First-principles data

According to HISS, Ti substituting for Hf (Ti_Hf) in a sheet of HfTaS2Se2 (substituted fraction x = 1/6) (remark: doubtful: the cell isn't fully relaxed) has a theoretical widest gap in the density of states around EF of 0.763 eV and a theoretical HOMO-LUMO gap of 0.763 eV. At the optPBE-vdW level, the tetragonal Ag8Sb (110) surface (space group I4/mmm, #139) (12.3 Å thick) shows a DOS near EF (about ±0.2 eV) of 0.345 states/eV per atom. At the r2SCAN level, a neutral missing Tl atom (v_Tl) in rhombohedral Tl3AsSe3 (thallium arsenic selenide) (space group R3m, #160) (28-atom cell, μi = μi(pure element)) shows a formation energy of 1.56 eV. According to r2SCAN+rVV10, a two-dimensional (2D) nanosheet of rhombohedral Th2S2SeH2 (space group R-3m, #166) (2 monolayers) has a harmonic mean of the directional hole effective masses of 1.017 mₑ. According to HSE06, the rhombohedral CdInPS (11-20) surface (space group R3m, #160) (8.3 Å thick) has a surface energy of 0.52 J/m2. According to sX-LDA, Ba2PdS (space group Imma) has a theoretical Eg of 0.15 eV. According to HSE06, Ir substituting for In (Ir_In) in chalcopyrite silver indium selenide (space group I-42d, #122) (substituted fraction x = 1/10) (remark: doubtful: the run may have ended in a false, metastable or unconverged electronic or spin state) has an energy of substitution of 4.01 eV. At the r2SCAN+SOC level, the orthorhombic BaTeSe (100) surface (space group Imm2, #44) (8.7 Å thick) (remark: doubtful) shows an E_vac − EF of 4.47 eV. At the HSE06+D3 level, a two-dimensional (2D) nanosheet of trigonal MgI2 (magnesium iodide) (space group P3m1, #156) (4 monolayers) shows a theoretical minimum direct band gap of 4.860 eV. At the r2SCAN level, Au substituting for Ni (Au_Ni) (site 2 of 2) in hexagonal Pt2Ni3Cu5 (space group P-6m2, #187) (11.1% Au doping) (remark: doubtful) shows a highest spin magnetic moment among all atomic sites of 0.391 μ_B. At the r2SCAN level, orthorhombic Ti6W3CoNi2 (space group Cmmm, #65) (remark: doubtful: the cells may be in different spin or electronic states, so their differences needn't come from the stated change) shows a DOS near EF (about ±0.4 eV) of 0.856 states/eV per atom, a Voigt–Reuss–Hill shear modulus of 60.45 GPa and a Young's modulus E in the Hill approximation of 163.5 GPa. At the r2SCAN level, Sb substituting for Ru (Sb_Ru) in L21 NbRu2Al (25% Sb doping) shows an average bond length at the dopant site (8 nearest neighbors) of 2.991 Å and an atomic volume change ΔΩ/Ω0 of 13.14 %. According to r2SCAN, Pd substituting for Co (Pd_Co) (site 3 of 3) in tetragonal Mn3Co4Pt (space group P-4m2, #115) (substituted fraction x = 1/16) (remark: doubtful) has a lattice constant a of 3.665 Å and an average bond length at the dopant site (12 nearest neighbors) of 2.616 Å. According to PBEsol, rhombohedral Ta3Fe8Sn (space group R3m, #160) has a DOS near EF (about ±0.4 eV) of 1.024 states/eV per atom, a spin polarization near EF of -20.67 % and a highest spin magnetic moment among all atomic sites of 1.658 μ_B. At the LDA level, Si substituting for As (Si_As) (site 1 of 3) in tetragonal CaPtAs (space group I41md, #109) (16.7% Si doping) shows a DOS near EF (about ±0.4 eV) of 0.431 states/eV per atom. At the HSE06 level, cubic Fe2GaAl (space group Fm-3m, #225) (remark: doubtful: the cells may be in different spin or electronic states, so their differences needn't come from the stated change) shows a DOS near EF (about ±0.4 eV) of 0.667 states/eV per atom, a spin polarization near EF of -77.78 % and a highest spin magnetic moment among all atomic sites of 2.675 μ_B.